We ran r2SCAN with HSE06 band edges on Si-site Mg in zinc-blende GeSi (space group F-43m, no. 216) (Δμi = 0 for all elements, relative to the elemental phases) (remark: not checked against measurements) and found that its formation energy for EF in the middle of the band gap is 1.80 eV and its energetically most favorable charge state, Fermi level halfway between VBM and CBM is -1 e.
When Si-site Sb in sinoite (disilicon dinitride oxide) (charge 0, spin 1/2, about C1 symmetry, nucleus: Si with 1 O at 1.63 Å and 3 N at 1.69 to 1.72 Å, 3.07 Å from the atom with the most spin) is calculated with DD-PBE0 on HSE06 geometries, the Voronoi spin population of the atom is 0.005 electrons.
When an O atom (neighbours Ga at 2.00 Å (which has 5 O), Zn at 2.10 Å (5 O), In at 2.11 Å (5 O), In at 2.12 Å (5 O)) in amorphous phase of In-Ga-Zn-O with 1:2:1 cation stoichiometry (defect-free quenched configuration #2, spectral broadening 1 eV, measured ZnO peak used as the energy calibration standard) is calculated with r2SCAN with half a core hole (remark: not checked against measurements; a learned potential made the glass), the O K-edge XAS peak cross-section (1st of 3 peaks) is 0.66 Mb, the O K-edge absorption cross section at the 2nd of 3 peaks is 1.05 Mb and the photoabsorption cross-section σ at the 3rd of 3 O K-edge peaks is 0.84 Mb.
We ran optB88-vdW//rev-vdW-DF2 on CHNC(CH3)NC adsorbed on the Ru(0001) surface (remark: the same calculation in rev-vdW-DF2 missed its lab check) and found that its formation energy relative to CH4(g), NH3(g) and H2(g) is 4.24 eV.